[r2SCAN-D4//ωB97X-D3(BJ)] the gas-phase dissociative ionization e⁻ + Ni(CO)3(NH3) → Ni(CO)3⁺ + NH3 + 2 e⁻ (remark: not checked against measurements; the double hybrid and the other functionals disagree): thermodynamic energy threshold E_thr at 0 K = 9.44 eV
[rev-vdW-DF2//r2SCAN+rVV10] clean (110) facet of Mo, reaction MoOCl4 → MoOCl3* + Cl* at a full inhibitor layer of bis(dimethylamino)dimethylsilane (bound by SiMe2(NMe2)2 → SiC6H17N2* + ½ H2; 2.0 per nm²), less one molecule per cell,, in-plane cell area 1.54 nm² (remark: not checked against measurements; other bonds change too): reaction energy to the adsorbed products, relative to the separated reactants = -6.85 eV
[ωB97M-V/SMD//B3LYP-D4] the aqueous cleavage of the Si-F bond of Si(OSiH3)3-F (a cluster model of fluorinated SiO2) by H3PO4, 3 further explicit waters, etchant at 1 mol/L, associative path (remark: this method missed its lab check; in ωB97M-V/SMD it lies below a neighboring minimum, so is no barrier from that side): free energy of the Si–O bond-forming transition state TS1 relative to the isolated reactants at 25 °C = 48.0 kJ mol⁻¹
[HSE06 on r2SCAN geometries] low-density amorphous structure of InGaZnO4 at 5.53 grams per cubic centimetre, O atom (bonded to 1 In and 2 Ga; to 1 In and 3 Ga without the defect; 3.32 Å from the defect) at an O vacancy (charge +2; the missing O was bonded to 2 Ga and 1 Zn; nearest metals Ga at 1.8 Å, Zn at 2.0 Å, Ga at 2.1 Å, Ga at 3.3 Å and Ga at 3.7 Å) (remark: such values missed their lab check; a learned potential made the glass): C_Q (e²qQ/h) of ¹⁷O = 5.75 MHz
[HSE] anatase (TiO2), Si on the Ti site (SiTi) (remark: the carriers may be the host's own; a charge may not be stable; the host's gap is unsure): (+4/+3) transition level above the valence band = 0.37 eV, (+4/+3) transition level below the conduction band = 3.32 eV
[RPBE//rev-vdW-DF2] splitting of WO(C2H5)Cl3* into co-products WOCl3* and C2H5* on the (110) face of tungsten (remark: a lower path, on which other bonds change too, may exist; only an estimate, as no saddle converged): Ea from the adsorbed reactant = 1.02 eV
[LDA] antipolar orthorhombic (Pbca) Hf0.5Zr0.5O2 with N on 9.38% of the anion sites and compensating vacancies on 4.69% of the O sites, stress-free, one quasi-random Hf16Zr16O55N6 cell (remark: not checked against measurements): shortest pseudocubic lattice parameter = 5.001 Å, middle pseudocubic lattice parameter = 5.072 Å, longest cell edge in the pseudocubic setting = 5.138 Å
[PBEsol on r2SCAN geometries] an extra Co atom in amorphous SiO2, charge 0, mean over cells' lowest sites (remark: not checked against measurements; a learned potential made the glass; this method may prefer other sites): E_sol (ref. bulk Co) = 3.94 eV, solution energy relative to a free Co atom = -1.88 eV
[PBEsol + Boltzmann transport with a constant mean free path] C15 NaPt2 (Fd-3m), r2SCAN structure (remark: the same calculation in r2SCAN missed its lab check): single-band carrier concentration at 295 K from the absolute value of the mean RH = 3.55 ×10²² cm⁻³, carrier Hall mobility normalised to a mean free path of 1 nm at 295 K = 1.33 cm²/(V s)
[GGA-PBEsol] bixbyite In2O3, C on the In site (CIn), C2 In site, q = +1, C relaxed off-center into a geometry like C_i + V_In (remark: rough, as an atom is too loosely held to be harmonic): C–O stretching force constant for the nearest O among the neighbors of C and of its initial site = 36.8 eV/Å², C–O stretching force constant for the 2nd nearest O atom among the neighbors of C and of its initial site = 26.8 eV/Å², C–O stretching force constant for the 3rd nearest O among the neighbors of C and of its initial site = 24.6 eV/Å², radial force constant for the 4th to 5th shortest C–O contacts (counting O atoms neighbouring C or its unrelaxed site) = -0.6 eV/Å², longitudinal spring constant between carbon and its 6th nearest oxygen atom among the neighbors of its relaxed and initial positions = -0.4 eV/Å²
[transition-state theory on optB88-vdW//r2SCAN+rVV10] a-SiO2 with a surface OH coverage of 4.1 per nm², CF3COOH adsorbed, in-plane cell area 1.45 nm² (remark: not checked against measurements; one patch of a glass that a learned potential made; the slab has a lower form): kB T² d ln k_des/dT for molecular desorption at 250 °C = 1.01 eV, log10(k_des/s⁻¹) for molecular desorption at 150 °C = 5.7, log10(k_des/s⁻¹) for molecular desorption at 250 °C = 8.0, log10(k_des/s⁻¹) for molecular desorption at 350 °C = 9.6, log10(k_des/s⁻¹) for molecular desorption at 450 °C = 10.7
[harmonic transition-state theory on optB88-vdW//rev-vdW-DF2] splitting of surface-bound N2H4 into 2 surface-bound NH2 fragments on the (0001) face of ruthenium already carrying 5.9 NH per square nanometer, slab cell with a surface area of 1.02 nm² (remark: the same calculation in rev-vdW-DF2 missed its lab check on clean surfaces' barriers; any barrier to entering the layer is left out): log10 of the unblocked reaction probability per gas-surface encounter at 300 °C (no blocking by the layer) = 0.0
[ωB97M-V//r2SCAN+rVV10] amorphous Si2N2O with 1.7 NH2, 3.4 OH and 3.4 NH per nm², reaction O-H* + BCl3 → O-BCl2* + HCl, 1.18 nm² cell (remark: not checked against measurements; its edge-sharing tetrahedra may be unusually reactive; one patch of a glass that a learned potential made; the adsorbed by-product has given its proton to another atom; the slab has a lower form): reaction energy to the adsorbed products, relative to the separated reactants = -1.54 eV, by-product desorption energy = 0.66 eV
[r2SCAN-D4//ωB97X-D3(BJ)] the gas-phase dissociation AlH(SMe) → Al(SMe) + H (remark: not checked against measurements): bond strength (BDE, 0 K) = 2.04 eV
[HSE] GaN, pair made of a Ga vacancy defect and Al on the Ga site (VGa–AlGa), charge -2, spin 1/2, about C1 symmetry, nucleus: Ga with 4 N at 1.92 to 1.95 Å, 1.93 Å from the atom with the most spin: ⁶⁹Ga nuclear quadrupole coupling eQV_zz/h = -14.4 MHz, quadrupolar asymmetry parameter ηQ = 0.54, local spin population from Voronoi analysis = -0.003 electrons, Ns↑ − Ns↓ in the atom's PAW sphere = -0.005 electrons, site-projected net spin of p character (PAW sphere) = -0.011 electrons, Nd↑ − Nd↓ in the atom's PAW sphere = 0.011 electrons
[r2SCAN+rVV10//rev-vdW-DF2] Mo(cyclo[CCHCHCHCH])Cp adsorbed on Si-terminated hexagonal MoSi2(10-11) (remark: the same calculation in rev-vdW-DF2 missed its lab check): formation energy with Mo(s), CH4(g) and H2(g) as reference states = 11.02 eV